Calculated properties

crystal	space group	theory	result
V5Se2S6	C2/m	r2SCAN	average Bader volume of V 9.6 Å^3; average Bader volume of Se 25.2 Å^3; average Bader volume of S 23.1 Å^3
C18H32O22Y2	P-1	r²SCAN+rVV10	average Bader volume of Y 12.0 Å^3; average Bader volume of H 3.4 Å^3; average Bader volume of C 9.8 Å^3; average Bader volume of O 16.9 Å^3
TiRh5Zn2	I4/mmm	r2SCAN	average Bader volume of Ti 8.9 Å^3; average Bader volume of Rh 15.8 Å^3; average Bader volume of Zn 10.8 Å^3
Cs3U2NpSe6	C2/m	r²SCAN+rVV10	average Bader volume of Cs 38.0 Å^3; average Bader volume of U 23.1 Å^3; average Bader volume of Np 22.8 Å^3; average Bader volume of Se 37.3 Å^3
Cu6FeSnS8	F-43m	r2SCAN	average Bader volume of Cu 13.1 Å^3; average Bader volume of Fe 12.1 Å^3; average Bader volume of Sn 17.7 Å^3; average Bader volume of S 23.3 Å^3
MgIrP	Pnma	r2SCAN	average Bader volume of Mg 5.4 Å^3; average Bader volume of Ir 22.0 Å^3; average Bader volume of P 17.0 Å^3
La6Sb2AsSe3	C2/m	r²SCAN+rVV10	average Bader volume of La 23.8 Å^3; average Bader volume of Sb 41.9 Å^3; average Bader volume of As 36.1 Å^3; average Bader volume of Se 34.6 Å^3
Na3Mn2InSe6	C2/m	r2SCAN	average Bader volume of Na 9.6 Å^3; average Bader volume of Mn 11.6 Å^3; average Bader volume of In 16.3 Å^3; average Bader volume of Se 33.3 Å^3